{"formula": "magnesium telluride", "case": "(110) slab, ~12 Å thick", "xc": "DFT (PBEsol)", "CBM depth below vacuum [eV]": 4.22}
{"formula": "CdHfO3", "sg": "R3c", "xc": "r2SCAN+rVV10", "theoretical width of the largest electronic gap close to EF [eV]": 3.036, "theoretical HOMO-LUMO gap [eV]": 3.036}
{"formula": "hexagonal Y3Ni2PdAl3", "sg": "P-6, No. 174", "xc": "r2SCAN+rVV10", "enthalpy of formation [eV per atom]": -0.72}
{"formula": "monoclinic aluminium chloride", "sg": "C2/m, No. 12", "case": "2D sheet, 3-layer", "xc": "DFT-LDA", "CBM depth below vacuum [eV]": 2.65}